| compound | space group | case | method | remark | result |
|---|---|---|---|---|---|
| TaN | P-6m2 | free-standing 1.78 nm thick (10-10) film, 14 atomic layers, unlike faces with the top one Ta-terminated | r²SCAN | not checked against measurements | energy per atom relative to the bulk crystal at 0 K 0.231 eV atom⁻¹; excess energy normalized by the nominal surface area at 0 K 3.05 J/m^2 |
| cubic Rh (rhodium metal) | Fm-3m, no. 225 | freestanding 2.28-nm-thick (100)-oriented thin film, number of atomic layers N = 12 | RPBE on rescaled r²SCAN geometries | not checked against measurements | energy per atom relative to the bulk crystal at 0 K 0.163 eV atom⁻¹; excess energy normalized by the nominal surface area at 0 K 2.11 J/m^2 |
| cubic RuSi (ruthenium monosilicide) | Pm-3m, no. 221 | freestanding 0.42-nm-thick (111)-oriented thin film, atomic layers: 5, termination: Si on both faces | RPBE on rescaled r²SCAN geometries | not checked against measurements | formation energy per atom relative to the bulk compound at 0 K (chemical potential of excess atoms taken from silicon in the diamond structure) 0.495 eV atom⁻¹; E_excess/A_nominal at 0 K (surplus atoms vs. diamond Si) 1.32 J/m^2 |
| cubic Pt (platinum) | Fm-3m, no. 225 | free-standing [110] nanowire (d = 0.46 nm), periodic cell containing 3 atoms | PBEsol | not checked against measurements | energy per atom relative to the bulk crystal at 0 K 2.077 eV atom⁻¹; excess energy normalized by the nominal surface area at 0 K 2.52 J/m^2 |
| cubic Au (gold) | Fm-3m, no. 225 | free-standing [111] nanowire (d = 0.47 nm), periodic cell containing 7 atoms | r²SCAN | not checked against measurements | energy per atom relative to the bulk crystal at 0 K 1.267 eV atom⁻¹; excess energy normalized by the nominal surface area at 0 K 1.35 J/m^2 |
| Ag | Fm-3m | free-standing 1.55 nm diameter [100] nanowire, 45 atoms per repeat | PBEsol on rescaled r²SCAN geometries | not checked against measurements | energy per atom relative to the bulk crystal at 0 K 0.329 eV atom⁻¹; excess energy normalized by the nominal surface area at 0 K 1.21 J/m^2 |
| MoSi2 | I4/mmm | free-standing 0.78 nm thick (001) film, 6 atomic layers, both faces Si-terminated and cut 1.29 Å above the next Mo layer | RPBE on rescaled r²SCAN geometries | not checked against measurements | energy per atom relative to the bulk crystal at 0 K 0.461 eV atom⁻¹; excess energy normalized by the nominal surface area at 0 K 2.12 J/m^2 |
| hexagonal VSi₂ (vanadium disilicide) | P6₂22, no. 180 | free-standing [0001] nanowire (d = 0.48 nm), 9 atoms per unit cell, composition V₃Si₆ | RPBE on rescaled r²SCAN geometries | not checked against measurements; partly reconstructed from the ideal cut | energy per atom relative to the bulk crystal at 0 K 1.207 eV atom⁻¹; excess energy normalized by the nominal surface area at 0 K 1.80 J/m^2 |
| cubic RhSi (rhodium silicide) | P2₁3, no. 198 | freestanding 0.81-nm-thick (111)-oriented thin film, asymmetric slab of 12 atomic layers, Rh-terminated top surface cut 0.81 Å above the next Si layer | r²SCAN | not checked against measurements | energy per atom relative to the bulk crystal at 0 K 0.395 eV atom⁻¹; excess energy normalized by the nominal surface area at 0 K 2.00 J/m^2 |
| tetragonal CuAl₂ (copper dialuminide) | I4/mcm, no. 140 | free-standing [110] nanowire (d = 0.95 nm), 42 atoms per unit cell, composition Al₂₈Cu₁₄ | PBEsol on rescaled r²SCAN geometries | not checked against measurements | energy per atom relative to the bulk crystal at 0 K 0.556 eV atom⁻¹; excess energy normalized by the nominal surface area at 0 K 1.47 J/m^2 |
| TiN | Fm-3m | free-standing 1.1 nm thick (111) film, 9 atomic layers, both faces Ti-terminated | r²SCAN | not checked against measurements; magnetic here, unlike the bulk, perhaps spuriously | excess energy with respect to bulk at 0 K with metallic titanium as the reference for surplus atoms 0.203 eV atom⁻¹; surface energy per nominal area at 0 K (excess atoms referenced to Ti metal) 1.89 J/m^2 |
| hexagonal Ru (ruthenium metal) | P6₃/mmc, no. 194 | free-standing [0001] nanowire (d = 1.22 nm), periodic cell containing 37 atoms | r²SCAN | not checked against measurements; magnetic here, unlike the bulk, perhaps spuriously | energy per atom relative to the bulk crystal at 0 K 0.957 eV atom⁻¹; excess energy normalized by the nominal surface area at 0 K 3.46 J/m^2 |
| Al | Fm-3m | free-standing 1.38 nm thick (111) film, 6 atomic layers | PBEsol on rescaled r²SCAN geometries | not checked against measurements | energy per atom relative to the bulk crystal at 0 K 0.140 eV atom⁻¹; excess energy normalized by the nominal surface area at 0 K 0.97 J/m^2 |
| Nb | Im-3m | free-standing 0.47 nm thick (110) film, 2 atomic layers | r²SCAN | not checked against measurements | energy per atom relative to the bulk crystal at 0 K 1.082 eV atom⁻¹; excess energy normalized by the nominal surface area at 0 K 2.22 J/m^2 |
| orthorhombic IrSi (iridium monosilicide) | Pnma, no. 62 | freestanding 1.11-nm-thick (100)-oriented thin film, 12-atomic-layer slab, Si-terminated on both sides, unrelaxed spacing of 1.00 Å to the subsurface Ir layer | PBEsol on rescaled r²SCAN geometries | not checked against measurements | energy per atom relative to the bulk crystal at 0 K 0.452 eV atom⁻¹; excess energy normalized by the nominal surface area at 0 K 2.86 J/m^2 |
| hexagonal Pd₂Si (palladium silicide) | P-62m, no. 189 | freestanding 0.56-nm-thick (10-10)-oriented thin film, 7-atomic-layer slab, Pd-terminated on both sides, unrelaxed spacing of 0.34 Å to the subsurface Si layer | PBEsol on rescaled r²SCAN geometries | not checked against measurements | energy per atom relative to the bulk crystal at 0 K 0.546 eV atom⁻¹; excess energy normalized by the nominal surface area at 0 K 1.76 J/m^2 |